Computed values

Compound & Symmetry & Case & Theory & Remark & Highest-frequency Γ mode without LO–TO splitting [cm-1] \\
\hline
rhombohedral MgCuSnGeO6 & R3, no. 146 & - & SevenNet-l3i5 (machine-learned potential) & without LO-TO splitting & 599 \\
orthorhombic ScNbSi2 & Pmn21, no. 31 & +2.4% (010) biaxial strain & PBEsol & without LO-TO splitting & 406 \\